{"compound": "α-cristobalite SiO2(101) with 4.9 single silanols per nm², then modified (OH replaced by Cl: 1.2 per nm²)", "system": "recoil ejection of Si from the surface, Si atom 2.77 Å below the topmost atom, with 4 Si-O bonds to the surface, 30.48 eV recoil along the outward surface normal, 1.63 nm² cell, 0 K, single trajectory", "method": "r2SCAN molecular dynamics", "force pulling the Si back (at 3.81 fs) [eV/Å]": 11.23, "force pulling the Si back (at 7.98 fs) [eV/Å]": 4.10, "force pulling the Si back (at 11.64 fs) [eV/Å]": 6.81, "force pulling the Si back (at 16.37 fs) [eV/Å]": 8.03, "force pulling the Si back (at 21.75 fs) [eV/Å]": 6.75, "force pulling the Si back (at 27.96 fs) [eV/Å]": 6.32}